With an optimally tuned hybrid with spin-orbit coupling, we obtain for LuBiTa2O8 (space group P2) a calculated band gap of 4.30 eV.
Calculations on Fe3CoP2 (space group Pmc21) with DFT-r2SCAN yield a density of 7.29 g/cm³, an energy above competing phases of 4 meV/atom, a cohesive energy of 4.62 eV/atom and a states at Fermi level of 0.32 per eV per atom.